Computed values

formula; symmetry; theory; remark; result
orthorhombic Sc2RhSi; Amm2; r2SCAN; metallic, and in good metals electrons carry most of the heat; "bulk over shear modulus 2.47; longitudinal sound speed 5.61 km/s; transverse sound speed 2.88 km/s; mean sound speed 3.22 km/s; Debye temperature 366 K; minimum lattice thermal conductivity 0.92 W/(m K)"
orthorhombic CsSc(SeO3)2; Pnma; r2SCAN; -; "energy above hull 0.0 meV/atom; cohesive energy 4.57 eV/atom; density 4.12 g/cm³"
tetragonal ordered MgGa0.5Al0.5; P4/mmm; r2SCAN; -; "reflectance (450 nm) 83 %; reflectance (550 nm) 78 %; reflectance (633 nm) 74 %; reflectance (650 nm) 72 %"
monoclinic Ti2Cr4Al3C3; C2/c; r2SCAN; -; formation energy -0.4 eV/atom